First-principles data

Calculations on the dissociation of gaseous Lu(OH)₃ into Lu(OH)₂ and OH with PBE0-D3(BJ)//ωB97X-D3(BJ) (remark: not checked against measurements) yield a bond strength (BDE, 0 K) of 4.93 eV.
With r²SCAN on r²SCAN+rVV10 geometries, we obtain for a C atom (bonded to 3 C and La; one of 3 alike) of intact adsorbed La(iPrCp)3 on α-cristobalite SiO₂(101) slab with single (Q3) silanols at a coverage of 4.9 nm⁻² (coverage 0.61 × 10¹⁴ cm⁻²) (remark: less sure, as electrons probably drifted into a level that the hole pulls down) a Bader charge of C with the core hole (hole charge included) of -1.25 e and a Bader electrons gained by the adsorbate upon core-hole creation (overestimates the charge transfer) of 0.06.
Calculations on the gas-phase dissociation AlMe(hfac) → AlMe + hfac (hfac: hexafluoroacetylacetonato) with PBE0-D3(BJ)//ωB97X-D3(BJ) (remark: not checked against measurements) yield a bond strength (BDE, 0 K) of 5.31 eV.
With DFT (r2SCAN), we obtain for a Zr substitutional (Zr_W) in W (wolfram) in Im3̄m (remark: the same calculation in PBEsol missed its lab check) a triply degenerate eigenvalue of the elastic dipole tensor (> 0 for dilatation of the crystal) of 8.4 eV.
With r²SCAN-D4//PBE0-D3(BJ), we obtain for the gas-phase reaction MgCp(SiMe3) → MgCp + SiMe3 (remark: not checked against measurements) a DH_298 (bond dissociation enthalpy) of 215.9 kJ mol⁻¹.
With ωB97M-V//ωB97X-D3(BJ), we obtain for gaseous Ru(acac) (name: (acetylacetonato)ruthenium) a ruthenium 5s content of the orbital containing the added electron in the relaxed negative ion of 77 %, a weight of the relaxed anion's excess-electron orbital outside the span of the occupied free-atom shells of 16 % and an RMS radius of the excess-electron orbital in the relaxed anion of 2.4 Å.
Calculations on epsilon1-tricopper germanide in Pmmn (in the setting with a < b) with hybrid DFT (HSE06) (remark: not checked against measurements) yield a ρ₀λ product along a (constant mean free path approximation) of 8.71 ×10⁻¹⁶ Ω m², a ρλ along the b axis at constant λ of 9.29 ×10⁻¹⁶ Ω m², a ρ₀λ product along c (constant mean free path approximation) of 10.8 ×10⁻¹⁶ Ω m² and a ρλ averaged over directions at constant λ of 9.51 ×10⁻¹⁶ Ω m².
With DFT (r2SCAN), we obtain for an O atom (bonded to 1 In and 2 Ga; 3.46 Å from the defect) at an O vacancy holding one H (charge -1; as H on metal; the missing O was bonded to 2 In and 1 Ga; nearest metals Ga at 2.1 Å, Ga at 2.3 Å, In at 2.6 Å, In at 2.8 Å and In at 3.5 Å) in InGaZnO₄ in the amorphous phase (remark: not checked against measurements; a learned potential made the glass; it may ionize in a larger cell; metals trap two of the electrons, and in HSE06 such forms are almost never as stable as charge +1; without the cell's charged background, about 0.2 eV higher per unit of positive charge; with the core hole its sign may differ) an initial-state contribution to the O 1s binding energy shift from the average over O atoms in the defect-free film of -0.10 eV and an initial-state O 1s core-level binding energy shift relative to the same atom in the defect-free structure of 0.10 eV.
With HSE06+rVV10 on r²SCAN+rVV10 geometries, we obtain for one Nb atom on free-standing pristine monolayer 1H-MoSe2 (remark: the same calculation in r2SCAN+rVV10 missed its lab check) a transition-state energy for penetration relative to the free atom of -1.55 eV.
Calculations on a boron–nitrogen divacancy (Va_B–Va_N) in hexagonal boron nitride (at the measured lattice, charge -1, spin 1/2, about C2v symmetry, nucleus: B with 3 N at 1.44 to 1.47 Å, 2.87 Å from the atom with the most spin, mean of 2 alike) with r²SCAN on HSE06 geometries yield a boron-11 quadrupole coupling constant (QCC) of 3.65 MHz and an integrated spin magnetization in the atom's Voronoi volume of -0.002 electrons.
With rev-vdW-DF2, we obtain for Al-terminated RuAl(100) with an adlayer of CH₃CH(CH₂)CH₃ (cell cross-section 1.07 nm^2) (remark: not checked against measurements; a forced packing, past saturation) an integral formation energy per adsorbate at 6.5 nm⁻², CH₄(g)/H₂(g) references of 3.02 eV and an integral formation energy per adsorbate at 8.4 nm⁻², CH₄(g)/H₂(g) references of 5.04 eV.
Calculations on the O–vacancy complex (O_C–Va_Si) in zinc-blende carborundum (3C polytype, charge 0, spin 1, about C3v symmetry, nucleus: C with 4 Si at 1.88 to 1.91 Å, 2.98 Å from the atom with the most spin, mean of 6 alike) with r²SCAN on HSE06 geometries (remark: in a test radical the isotropic part was over 25% off the all-electron value) yield a ¹³C isotropic hyperfine parameter a_iso of 7.56 MHz and an axial component b of the carbon-13 hyperfine tensor (A∥ = a + 2b) of 1.81 MHz.
With DFT (r2SCAN), we obtain for an O atom (bonded to 3 In; 3.66 Å from the defect) at interstitial H (charge -1; as a hydroxyl; nearest metals Ga at 2.3 Å, In at 2.4 Å, In at 2.6 Å, Zn at 2.7 Å and In at 2.7 Å) in amorphous InGaZnO_x (In/Ga/Zn molar ratio 4/1/1) (remark: not checked against measurements; a learned potential made the glass; metals trap two of the electrons, and in HSE06 such forms are almost never as stable as charge +1; without the cell's charged background, about 0.2 eV higher per unit of positive charge; with the core hole its sign may differ) an initial-state contribution to the O 1s binding energy shift from the average over O atoms in the defect-free film of -0.31 eV and an initial-state O 1s core-level binding energy shift relative to the same atom in the defect-free structure of 0.12 eV.
With CCSD(T)//ωB97X-D3(BJ), we obtain for the gas-phase dissociative ionization e⁻ + IrHF3 → IrHF2 + F⁺ + 2 e⁻ (remark: not checked against measurements) a thermochemical threshold at 0 K of 20.06 eV.
Calculations on [RuF₆]2- in aqueous media (octahedral, S = 1) with B3LYP-D4/C-PCM with no outer waters yield a harmonic wavenumber of the highest-frequency mode of 571 1/cm.
Calculations on an O atom (bonded to 1 In and 2 Ga; 3.22 Å from the defect) at an O vacancy (charge +2; the missing O was bonded to 1 In and 2 Ga; nearest metals In at 1.8 Å, Ga at 1.9 Å, Ga at 2.2 Å, Ga at 3.5 Å and Zn at 3.7 Å) in amorphous InGaZnO_x (In/Ga/Zn molar ratio 1/2/1) with DFT (r2SCAN) (remark: not checked against measurements; a learned potential made the glass; includes a lasting rearrangement of the glass; without the cell's charged background, about 0.2 eV higher per unit of positive charge; with the core hole its sign may differ) yield an initial-state contribution to the O 1s binding energy shift from the average over O atoms in the defect-free film of -0.19 eV and an initial-state O 1s core-level binding energy shift relative to the same atom in the defect-free structure of 0.24 eV.
Calculations on lanthanum-doped wurtzite ZnO (8.33% of the cation sites) with 4.17% compensating cation vacancies (zero pressure, one Zn₄₂La₄O₄₈ SQS) with hybrid DFT (HSE06) (remark: the same calculation in r2SCAN+rVV10 missed its lab check) yield an ion-clamped dielectric constant perpendicular to c of 3.74 and a high-frequency relative permittivity ε_∞ along c of 3.83.
With DFT (r2SCAN), we obtain for an O atom (neighbours Ga at 1.84 Å (which has 4 O), In at 2.16 Å (3 O), In at 2.17 Å (5 O); 3.11 Å from the defect) at interstitial H (charge 0; as a hydroxyl; nearest metals Ga at 2.4 Å, Ga at 2.6 Å, In at 2.7 Å, In at 2.8 Å and Ga at 2.8 Å) in non-crystalline In-Ga oxide of metal composition In:Ga = 1:1 (remark: not checked against measurements; a learned potential made the glass; this form is never the stable one in HSE06) an A_iso(¹⁷O) of -46.7 MHz, a ¹⁷O hyperfine principal value (smallest in magnitude) of -34.8 MHz, an intermediate-magnitude principal value of the ¹⁷O hyperfine tensor of -35.1 MHz and a ¹⁷O HFC tensor principal value of greatest magnitude of -70.2 MHz.
Calculations on a shorted capacitor of wurtzite AlN (0001) between SrO-ended SrIrO3(001) electrodes (8 cation planes thick, cubic perovskite SrIrO3 strained to fit the film, abrupt single-domain model) with LDA on r²SCAN+rVV10 geometries (remark: not checked against measurements; an electrode reconstructed; carriers spilled into the film in r2SCAN+rVV10, so barriers and fields reflect a pinned band edge, not the interface) yield an out-of-plane electric field in the film (negative when opposite to the polarization) of -16.1 MV/cm.
With RPBE//rev-vdW-DF2, we obtain for COOH adsorbed on Ru(0001) precovered with 1.3 (EtCp) per nm² (1.59 nm² cell) (remark: the same calculation in rev-vdW-DF2 missed its lab check on clean surfaces) a formation energy (gas-phase references: H₂O, CH₄, H₂) of 1.89 eV.
With transition-state theory on optB88-vdW//r²SCAN+rVV10, we obtain for the reaction [C4H7O2]* + Hf(NMe2)4 → NMe2* + [C4H7O2]Hf(NMe2)3 (Hf(NMe2)4 = tetrakis(dimethylamido)hafnium) at a full inhibitor layer of butanoic acid (bound by nPrCOOH + NH2* → C4H7O2* + NH3; 4.3 per nm²), less one molecule per cell, on a-Si₃N₄ with 4.3 NH₂/nm² and 4.3 NH/nm² (1.16 nm² supercell, gas pressure 10 Pa) (remark: not checked against measurements; a higher saddle may lie on the way; its edge-sharing tetrahedra may be unusually reactive; one patch of a glass that a learned potential made; the slab has a lower form; with estimated vibrations) a log10 of the site-normalised net rate (s⁻¹) at 150 °C, parallel reactions not considered of -30.9, a log10 of the site-normalised net rate (s⁻¹) at 250 °C, parallel reactions not considered of -26.3 and a log10 of the site-normalised net rate (s⁻¹) at 350 °C, parallel reactions not considered of -23.1.
Calculations on gaseous HfF4(PMe3)⁻ (doublet, anion of: tetrafluoro(trimethylphosphine)hafnium) with ωB97X-D3(BJ) (remark: the ion is at best metastable) yield a Hirshfeld charge on Hf of 0.41 e, a Hirshfeld charge q(F) per atom of -0.35 e, a Hirshfeld charge on the trimethylphosphine ligand of 0.00 e, an integrated spin density on the Hf atom (Hirshfeld partitioning) of 0.63, a lowest Hirshfeld spin population among the fluorine atoms of 0.01 and a highest fluorine atomic spin population (Hirshfeld) of 0.04.
With harmonic transition-state theory on r²SCAN+rVV10//rev-vdW-DF2, we obtain for the decomposition of adsorbed Ta(NH₃)F₅ to adsorbed Ta(NH₂)F₅ and adsorbed H on the nitrogen-terminated (101̄1) face of ε-TaN (remark: the same calculation in rev-vdW-DF2 missed its lab check on barriers; the barrier may be far too high, as the path may not begin at the reactant's lowest pose) a log10 of the forward rate coefficient in s⁻¹ at 200 °C of -3.5, a log10 of the forward rate coefficient in s⁻¹ at 300 °C of -0.6 and a log10 of the forward rate coefficient in s⁻¹ at 400 °C of 1.5.
Calculations on SiGe:In (F-43m, N_In = 2.2×10²⁰ cm⁻³, 0.926% of Ge sites) (ordered alloy, periodically repeated neutral dopants, lattice constants fixed at the undoped r2SCAN values, no SOC) with LAK on r²SCAN geometries (remark: not checked against measurements) yield an impurity potential seen by holes 0.14 eV from E_V at a crystal momentum transfer of 0.38 Å⁻¹ (rms matrix element × V_cell) of 170 eV Å³.